Calculated properties

| compound | symmetry | theory | superconducting temperature by anisotropic Eliashberg theory in r2SCAN [K] |
|---|---|---|---|
| ordered Sr<sub>0.5</sub>Ca<sub>0.5</sub>Cd<sub>2</sub> | No. 191 | anisotropic Eliashberg theory in r²SCAN | 0.4 |
| Ti<sub>4</sub>TaN<sub>4</sub> | No. 87 | anisotropic Eliashberg theory in r²SCAN | 2.8 |
| La3ZnO | Imma | anisotropic Eliashberg theory in r²SCAN | 2.8 |
| LaTc2Ge2 | C2/m | anisotropic Eliashberg theory in r²SCAN | 0.9 |